Simulation summary

Compound; Space group; Case; Method; Calculated bandgap energy [eV]; observed
tetragonal Sc4FeCo; P4/mmm; -; OFR2; 0.00; -
Sn2C; Fm-3m; -; sX-LDA; 0.00; -
TiS2; Pa-3; -; rev-vdW-DF2; 0.00; TiS2 (P-3m1): band gap = 0.2 eV (approximate, degenerate semiconductor)
trigonal Sr2ZnO3; P-3m1; on the lattice of Ca2ZnO3; r2SCAN; 3.82; -